First-principles data

* H-passivated Ge(100)-(2×1), each dimer atom bonded to one H, reaction Ge-H* + MoO2Cl2 → Ge-Cl* + MoHO2Cl (ligand's swap with surface hydrogen), 1.28 nm² surface cell: transition-state theory on r²SCAN+rVV10 (remark: not checked against measurements; the products lie above the transition state) log10 of the rate constant of crossing the barrier in s⁻¹ (from the adsorbed state, 300 °C) 4.6, log10 of the rate constant of crossing the barrier in s⁻¹ (from the adsorbed state, 400 °C) 5.8
* ZnInGaO4 [R3m], Sn on Ga's site, ordered model, charge +1, no free-carrier scattering, 1e20 defects/cm³, averaged over directions: r²SCAN + T-matrix and Boltzmann transport (remark: this method missed its lab check on dopants that give free carriers; the real, disordered material conducts heat much less well) lattice thermal conductivity at 300 K (with only the defect's mass change) 23.9 W/(m K)